Formula; Symmetry; Case; Functional; Remark; Result
Na2RhSbSe4; P2_1/m; m/n superlattice, m = 2, n = 2; PBEsol; -; "shear modulus (Hill average) 21.68 GPa; Young's modulus (Hill average) 55.70 GPa; Poisson's ratio (Hill average) 0.284; longitudinal speed of sound in a polycrystal 3.683 km/s; transverse speed of sound in a polycrystal 2.022 km/s; elastic Debye temperature 236.1 K"
ZrTiGe; P4/nmm; -; rSCAN; doubtful: it includes the strain energy of another functional's geometry; formation energy -0.82 eV per atom
ZrTiSe4; P2/m; -; rev-vdW-DF2; -; density of states within about 0.4 eV of the Fermi level 0.300 states/eV per atom
FeNi4; I4/m; -; TASK; -; calculated band gap 0.00 eV
CuInSeS; P-4; m/n superlattice, m = 2, n = 2; r2SCAN; -; volume 22.8 Å³ per atom
Cu3Ir; P6_3/mmc; -; rev-vdW-DF2; -; density of states within about 0.4 eV of the Fermi level 0.903 states/eV per atom
WCr5; Cmmm; -; SevenNet-0 (machine-learned potential); -; elastic Debye temperature 275.3 K
LaFeC2; Cc; -; PBEsol+DMFT; -; "largest lasting moment of a d shell in the paramagnet 0.756 μB; largest instantaneous moment of a d shell 1.888 μB; mass enhancement of the quasiparticles 1.875"
Co3Ni; C2/m; -; PET-OMat-S (machine-learned potential); -; bulk modulus 172 GPa
TiRu2; Cmmm; -; PBEsol; -; formation energy -0.26 eV per atom
Mo4Fe; I4/m; -; rMS-RPBEl; -; "density of states within about 0.4 eV of the Fermi level 0.749 states/eV per atom; spin polarisation near the Fermi level 15.43 %; largest spin moment on one atom 2.307 μB"
Hf6FeSe2; P-62m; -; MACE-MPA-0 (machine-learned potential); -; volume 19.0 Å³ per atom